DFT results

Calculations on a Hf atom (in Cl3Hf; bonded to 3 Cl, and to N and 2 O of the surface) of the adsorbed product of the step N-H* + HfCl4 → N-HfCl3* + HCl on aminated m-HfO₂(001) (3.8 μ-NH₂ nm⁻², 3.8 μ-OH nm⁻²) (coverage 0.95 per nm²) with r²SCAN ΔSCF on r²SCAN+rVV10 geometries (remark: its lab check passed, but had no case like this; the surface is metastable, as it has a lower form; its calibration, in a metal, may not carry over; the product may have lower forms; less sure for a transition metal in a compound) yield a binding energy Eb of the hafnium 4f7/2 level with respect to the vacuum level of the surface without adsorbates (calibrated to one measured line) of 20.96 eV.